DFT results

According to r2SCAN+rVV10 and r2SCAN, Cs4SrSn3Se9 [R3] (remark: signs depend on the cell's orientation) has a piezoelectric charge constant (d11) of -2.6 pC/N, a piezoelectric charge constant (d14) of -2.9 pC/N, a piezoelectric charge constant (d15) of 0.8 pC/N, a piezoelectric charge constant (d22) of 2.2 pC/N, a piezoelectric charge constant (d31) of 1.2 pC/N and a piezoelectric charge constant (d33) of 1.5 pC/N.
According to r2SCAN+rVV10 and r2SCAN, Ba3GaS4Cl [Pnma] has a centre of the most intense infrared absorption band of 384 cm⁻¹, an intensity of the strongest IR band of 437 km/mol, a combined IR intensity of all vibrational modes of 2792 km/mol and a maximum polar LO phonon wavenumber of 414 cm⁻¹.